- the reaction Ir(MeCp)(chd)* → Ir(cyclo[C(CH2)CHCHCHCH])(chd)* + H* on Ir(211) precovered with 5.5 H per nm², 1.82 nm² cell, chd: 1,3-cyclohexadiene: harmonic transition-state theory on RPBE//rev-vdW-DF2 (remark: may be too fast, as any rise to the separated fragments isn't counted) log10 γ (reaction probability per gas-phase collision with the surface, no blocking by the layer, 300 °C) -9.4
- α-cristobalite SiO2(101) with 4.9 single silanols per nm², N atom (in a molecule with no bond to the surface; bonded to 2 C and W; accepting an H bond from O; one of 2 alike) of intact adsorbed W(NtBu)2(NMe2)2, coverage 0.61 per nm²: HSE06 ΔSCF on r2SCAN+rVV10 geometries (remark: its lab check passed, but had no case like this) N 1s core-level binding energy (CLBE, from the surface's pre-adsorption vacuum level, aligned to one measured peak) 403.97 eV
- tetragonal barium titanate [P4mm, #99], arsenic replacing oxygen, site 1b, first coordination shell 2 × Ti, average site–Ti distance 2.05 Å: HSE06 (remark: the perfect host is probably unstable at 0 K) shortest As–O bond length, q = +7 1.76 Å, distance of the As atom from the lattice site, charge +7 1.67 Å
- cubic AuAl<sub>2</sub> (purple plague) [Fm-3m, #225], sulfur trapped by the gold vacancy, S coordination: 8 Al, incl. E<sub>f</sub>(V_Au) vs. elemental Au, S source: S<sub>2</sub> gas: PBEsol on rescaled r2SCAN geometries (remark: not checked against measurements) solution energy without ZPE correction 0.63 eV, ZPE-corrected solution energy (ZPE from r2SCAN) 0.62 eV
- interstitial H in amorphous In-Si-Zn oxide (In:Si:Zn = 3:1:2), 145-atom sample no. 2: r2SCAN + transition-state theory (remark: a learned potential made the glass; the activation energy is too high, to judge by measurements on In-Ga-Zn oxides) log10 of the defect diffusivity in cm²/s, charge +1, 100 °C -18.2, log10 of the defect diffusivity in cm²/s, charge +1, 200 °C -14.7, log10 of the defect diffusivity in cm²/s, charge +1, 300 °C -12.5, log10 of the defect diffusivity in cm²/s, charge +1, 400 °C -11.0
- decomposition of adsorbed COH to adsorbed OH and adsorbed atomic carbon on the Rh(100) surface: harmonic transition-state theory on rev-vdW-DF2 (remark: this method missed its lab check on barriers) log10(k<sub>f</sub>/s⁻¹) at 200 °C 0.5, log10(k<sub>f</sub>/s⁻¹) at 300 °C 2.5, log10(k<sub>f</sub>/s⁻¹) at 400 °C 4.0, log10(k<sub>rev</sub>/s⁻¹) at 300 °C, per site at unit coverages -0.5
- Si on C's site near the interface of nitrided SiO2 on the polar faces of 4H-SiC, 3.1 Å into the 4H-SiC from interface 2, the C face, (000-1), of 4H-SiC against nitrided SiO2, at a site bonded to 4 Si: TASK (remark: one site in one model; not converged with the cell's size; a broken-symmetry spin state; the same calculation in HSE06 missed its lab check) effective correlation energy U_eff at charge state +1 0.53 eV
- bare diamond(100), with symmetric dimers (2×1), surface C atom (bonded to H and 3 C; 0.1 Å above the adsorbate-free surface's top heavy atom) beside reacted EtOH (split into C2H5O (on C) and H (on C)), coverage 0.99 per nm²: HSE06 ΔSCF on r2SCAN+rVV10 geometries (remark: other products may be lower) C 1s core-level binding energy (CLBE, from the surface's pre-adsorption vacuum level, aligned to one measured peak) 290.52 eV, XPS chemical shift of C 1s from the substrate component -0.48 eV
- C-type yttrium oxide, germanium replacing yttrium paired with germanium replacing yttrium, lowest-energy configuration for each charge state: r2SCAN (remark: not checked against measurements) lowest principal value of the elastic dipole tensor for q = -2, E<sub>F</sub> = E<sub>VBM</sub> (positive = expansive) 3.1 eV, elastic dipole P<sub>mid</sub> (intermediate eigenvalue, positive for outward expansion of the crystal), charge -2, E<sub>F</sub> = VBM 7.8 eV, maximum principal elastic dipole, charge -2, E<sub>F</sub> − E<sub>VBM</sub> = 0 (positive for expansion) 14.1 eV
- amorphous Ga-Zn oxide (Ga:Zn = 1:1), Ga atom (bonded to 4 O; 3.57 Å from the defect) at an O vacancy holding one H (charge +1; as H on metal; the missing O was bonded to 2 Ga and 1 Zn; nearest metals Ga at 1.8 Å, Ga at 2.7 Å, Zn at 3.0 Å, Zn at 3.5 Å and Ga at 3.6 Å): r2SCAN (remark: not checked against measurements; a learned potential made the glass; without the cell's charged background, about 0.2 eV higher per unit of positive charge; with the core hole its sign may differ) initial-state gallium 1s core-electron binding energy minus its mean value in the film without defects -0.09 eV, initial-state chemical shift of the Ga 1s XPS binding energy from the same atom's defect-free value -0.08 eV
- amorphous InGaZnO<sub>4</sub> with a surface OH density of 6.9 nm⁻², band of the Si-H stretch of SiH2 bonded to N and O (the lower in wavenumber of 2 such; one mode per cell) at the reacting site before the step O-SiH2(NHtBu)* + H2O → O-SiH2(OH)* + tBuNH2 (earlier: SiH2(NHtBu)2 binds at O-H and loses NHtBu as tBuNH2), 1.2 nm² supercell: PBEsol (remark: such values missed their lab check in r2SCAN+rVV10; one small patch, and a learned potential made the glass) harmonic vibrational frequency 2106 cm⁻¹
- isolated Fe adatom at a close-packed step edge of W(110): transition-state theory on RPBE with r2SCAN+rVV10's prefactor (remark: the same calculation in r2SCAN+rVV10 missed its lab check on barriers) single-path rate of adatom descent at the step via the hopping mechanism at 25 °C 0.00035 s⁻¹, single-path rate of adatom descent at the step via the hopping mechanism at 100 °C 0.57 s⁻¹, single-path rate of adatom descent at the step via the hopping mechanism at 250 °C 2600 s⁻¹, single-path rate of adatom descent at the step via the hopping mechanism at 400 °C 270000 s⁻¹
- hexagonal NbSi<sub>2</sub> (niobium disilicide) [P6<sub>2</sub>22, #180], boron trapped by the silicon vacancy, B with 7 Si and 5 Nb neighbors: r2SCAN ħω_min of the three B normal modes (frozen host) 29 meV, intermediate ħω of the three localized B modes in a rigid host lattice 29 meV, highest B vibrational frequency ħω in the rigid-lattice approximation 42 meV
- monoclinic HfO<sub>2</sub>(-111), initially bare, with O replaced by 2 F at 0.8 per nm², recoil ejection of F from the surface, single trajectory, topmost F bonded to 3 Hf atoms of the slab and given 7.889 eV of kinetic energy along the outward normal, 1.31 nm² supercell, T = 0 K: r2SCAN molecular dynamics maximum attractive force on the departing F atom 2.83 eV/Å, vertical rise Δz of F at maximum force 0.63 Å, θ<sub>exit</sub> (from the surface normal, as the F comes clear) 8 °, in-plane E<sub>k</sub> of the F recoil as it escapes the surface 0.05 eV, substrate kinetic energy as the fluorine atom escapes from the surface 0.33 eV, displacement of the most displaced slab atom as the fluorine atom clears the surface 0.32 Å
- β-Si<sub>3</sub>N<sub>4</sub>(0001) with Cl and NH coverages of 6.0 and 6.0 nm⁻², etch step (*N)2(*NH)SiCl + HF(g) + H2O(g) → (*N)2SiClF + *NH2 + H2O(g) (HF breaking the Si-N back bond (to *NH), with H2O as the proton's relay), 1.50 nm² supercell: HSE06-D3(BJ)//r2SCAN+rVV10 with a CCSD(T) cluster correction (remark: not checked against measurements; the path runs on past a lower adduct) E(separated products) − E(separated reactants) 1.51 eV, adsorbed product complex energy with respect to the isolated reactants 1.31 eV, E<sub>des</sub> of the gaseous product 0.20 eV
- product complex (PC) for the silylation RhCl3(g) + SiHCl3(g) → Rh(SiCl3)Cl2(g) + HCl(g), spin singlet: ωB97X-D3(BJ) (remark: a ground state's spin is unsure) S − ΣS(free reactants) at 298 K, 1 bar -156.3 J/(mol K)
- the gas-phase ion-pair formation e⁻ + MgCl(NEtMe) → Mg(NEtMe)⁺ (rearranged) + Cl⁻ + e⁻: r2SCAN-D4//ωB97X-D3(BJ) (remark: not checked against measurements) thermodynamic threshold (T = 0 K) 7.92 eV
- cubic HfN (hafnium nitride) [Fm-3m, #225], unsupported 1.17-nm-thick nanosheet with (111) faces, made, 9 atomic layers, Hf-terminated on both sides, competing magnetic state with local moments up to 0.1 μB, totaling 0.21 μB: PBEsol on rescaled r2SCAN geometries (remark: functionals differ widely on its moments) energy per 9-atom cell relative to the nonmagnetic state 0.001 eV
- amorphous In-Zn-O with In:Zn = 1:2, In atom (bonded to 5 O; 3.40 Å from the defect) at interstitial H (charge -1; as H on metal; nearest metals Zn at 1.6 Å, Zn at 1.8 Å, Zn at 2.5 Å, In at 2.9 Å and Zn at 3.3 Å): r2SCAN (remark: not checked against measurements; a learned potential made the glass; usually not the lowest form at this charge; without the cell's charged background, about 0.2 eV higher per unit of positive charge; with the core hole its sign may differ) initial-state indium 1s core-electron binding energy minus its mean value in the film without defects 0.21 eV, initial-state chemical shift of the In 1s XPS binding energy from the same atom's defect-free value -0.06 eV
- clean Al(111) surface, surface Al atom (bonded to 6 Al, and to Cl of the adsorbate; 0.3 Å above the adsorbate-free surface's top heavy atom) beside the adsorbed product of the step TiCl4 → TiCl3* + Cl*, adsorbate coverage of 0.91 per nm²: r2SCAN ΔSCF on r2SCAN+rVV10 geometries (remark: its lab check passed, but had no case like this; the product may have lower forms) binding energy of the Al 2p3/2 photoemission line (zero at the Fermi level, calibrated using one measured line) 73.06 eV, XPS chemical shift of Al 2p3/2 from the substrate component 0.41 eV, initial-state term of ΔE<sub>B</sub>(Al 2p3/2) relative to the substrate line 0.31 eV, Al 2p3/2 final-state shift vs. the substrate line 0.10 eV
- the gas-phase reaction Hf(CH3O)(MeCp)2(CH3) + cyclo[OSiH2OSiH2] → Hf(OSiH2OSiH2(cyclo[C(CH3)CHCHCHCH]))(CH3O)(MeCp)(CH3), second reactant: a molecular model of a siloxane ring of two Si; surface modeled: silica: ωB97X-D3(BJ) Hf–C distance in the product (broken bond) 3.84 Å, BO_Mayer(Hf–C) of the broken bond in the product 0.06, newly formed Hf–O bond distance in the product 1.97 Å, Hf–O Mayer bond order in the product (new bond) 0.90, newly formed Si–C bond distance in the product 1.91 Å, Si–C Mayer bond order in the product (new bond) 0.86
- reaction ZrF<sub>4</sub>* → ZrF<sub>3</sub>* + F* on Si-terminated ZrSi<sub>2</sub>(021) (axes c < a < b): r2SCAN+rVV10//rev-vdW-DF2 (remark: this method puts whole depositions too far uphill) reaction energy with each species adsorbed separately -0.24 eV
- silicon-I, substitutional platinum paired with substitutional sulfur, charge 0, spin 1, about C3v symmetry, nucleus: Si with 4 Si at 2.35 to 2.36 Å, 5.81 Å from the atom with the most spin, mean of 3 alike: r2SCAN on HSE06 geometries (remark: the ground state is unsure; sensitive to the k-mesh) N↑ − N↓ in the atom's Voronoi cell 0.009 electrons
- bare Ta(110), C atom (in C6H18HfN3; bonded to 3 H and N; C-N 1.44 Å) of the adsorbed product of the step Hf(NMe2)4 → Hf(NMe2)3* + NMe2*, coverage 0.81 per nm²: r2SCAN ΔSCF on r2SCAN+rVV10 geometries (remark: not checked against measurements; the product may have lower forms; the hole is probably overscreened in this small cell; a charge-transfer final state, so the main line may lie higher) core-level C 1s binding-energy shift (relative to C bonded to 3 H and N in gaseous Hf(NMe2)4, a mean over 8 such atoms, after adding the adsorbate-free surface's work function) -0.24 eV, final-state (screening) part of the C 1s shift (relative to C bonded to 3 H and N in gaseous Hf(NMe2)4, a mean over 8 such atoms, after adding the adsorbate-free surface's work function) -1.69 eV